{"compound": "Sn2Si3C3", "space_group": "Pm", "system": "+1% biaxial strain in the (100) plane", "method": "r²SCAN", "electronic DOS in a window of about ±0.2 eV centered on the Fermi energy [states/eV per atom]": 0.174, "energy difference ΔE with respect to the unstrained lattice [meV per atom]": 1.777, "average in-plane normal stress (+ tensile, − compressive) [GPa]": 1.897}
{"compound": "HfWS3Se", "space_group": "P3m1", "method": "LDA", "electronic DOS in a window of about ±0.2 eV centered on the Fermi energy [states/eV per atom]": 0.253}
{"compound": "GaInPSb", "space_group": "R3m", "system": "+2.4% uniaxial strain along [0001]", "method": "HSE06", "electronic DOS in a window of about ±0.2 eV centered on the Fermi energy [states/eV per atom]": 0.037, "energy difference ΔE with respect to the unstrained lattice [meV per atom]": 5.234, "uniaxial stress (tension positive) [GPa]": 2.549}
{"compound": "Nb3Co2In3", "space_group": "P-62m", "method": "PBEsol+SOC", "electronic DOS in a window of about ±0.2 eV centered on the Fermi energy [states/eV per atom]": 0.528, "maximum local spin moment [μB]": 0.831, "maximum absolute local orbital moment [μB]": 0.045}
{"compound": "Hf3SSe2Te3", "space_group": "P3m1", "method": "HSE06+D3(BJ)", "electronic DOS in a window of about ±0.2 eV centered on the Fermi energy [states/eV per atom]": 0.131}
{"compound": "Bi2O2Te", "space_group": "I4/mmm", "system": "+1.6% biaxial strain in the (110) plane", "method": "r²SCAN", "electronic DOS in a window of about ±0.2 eV centered on the Fermi energy [states/eV per atom]": 0.039, "energy difference ΔE with respect to the unstrained lattice [meV per atom]": 4.775, "average in-plane normal stress (+ tensile, − compressive) [GPa]": 2.270}
{"compound": "RhRu2", "space_group": "R32", "method": "vdW-DF-C09", "electronic DOS in a window of about ±0.2 eV centered on the Fermi energy [states/eV per atom]": 0.862}
{"compound": "AuAgLaMg", "space_group": "R3m", "method": "r²SCAN", "electronic DOS in a window of about ±0.2 eV centered on the Fermi energy [states/eV per atom]": 0.661, "average Fermi velocity [10⁵ m/s]": 5.246, "directionally averaged bare plasma frequency [eV]": 5.020, "Drude ħω_p (ab-plane component) [eV]": 5.553, "Drude ħω_p (c-axis component) [eV]": 3.730, "direction-averaged ρλ [10⁻¹⁶ Ω m²]": 12.13}
{"compound": "Al4Y3Ge2", "space_group": "P-62m", "method": "AM05", "electronic DOS in a window of about ±0.2 eV centered on the Fermi energy [states/eV per atom]": 0.431}
{"compound": "HfV3C2N2", "space_group": "P3m1", "system": "on the lattice of HfTa3C2N2", "method": "SCAN", "electronic DOS in a window of about ±0.2 eV centered on the Fermi energy [states/eV per atom]": 0.472, "degree of spin polarisation around E_F [%]": 34.62, "maximum local spin moment [μB]": 1.308}
{"compound": "NiTeSe", "space_group": "P3m1", "system": "on the lattice of PdTeSe", "method": "PBEsol", "electronic DOS in a window of about ±0.2 eV centered on the Fermi energy [states/eV per atom]": 0.493, "average Fermi velocity [10⁵ m/s]": 4.948, "directionally averaged bare plasma frequency [eV]": 4.418, "Drude ħω_p (ab-plane component) [eV]": 4.609, "Drude ħω_p (c-axis component) [eV]": 4.007, "direction-averaged ρλ [10⁻¹⁶ Ω m²]": 15.32}
{"compound": "IrRhAl2", "space_group": "Fm-3m", "method": "r2SCAN+rVV10", "electronic DOS in a window of about ±0.2 eV centered on the Fermi energy [states/eV per atom]": 0.301, "average Fermi velocity [10⁵ m/s]": 4.671}
{"compound": "GaMg3La4", "space_group": "R-3m", "system": "-1.5% uniaxial strain along [1-100]", "method": "PBEsol", "electronic DOS in a window of about ±0.2 eV centered on the Fermi energy [states/eV per atom]": 0.994, "energy difference ΔE with respect to the unstrained lattice [meV per atom]": 1.197, "uniaxial stress (tension positive) [GPa]": -0.922}
{"compound": "MgAuZn2", "space_group": "I4/mmm", "system": "on the lattice of MgPdZn2", "method": "rSCAN", "electronic DOS in a window of about ±0.2 eV centered on the Fermi energy [states/eV per atom]": 0.296, "average Fermi velocity [10⁵ m/s]": 9.868}
{"compound": "Mo3V4Zr", "space_group": "P4/mmm", "method": "TM", "electronic DOS in a window of about ±0.2 eV centered on the Fermi energy [states/eV per atom]": 1.270}
{"compound": "ZrSc2N3", "space_group": "P-3m1", "method": "PBEsol", "electronic DOS in a window of about ±0.2 eV centered on the Fermi energy [states/eV per atom]": 0.172, "Hill shear modulus [GPa]": 174.2, "modulus of elasticity (Hill average) [GPa]": 417.4, "elastic constant C11 [GPa]": 463.3, "elastic constant C12 [GPa]": 112.6, "elastic constant C13 [GPa]": 118.4}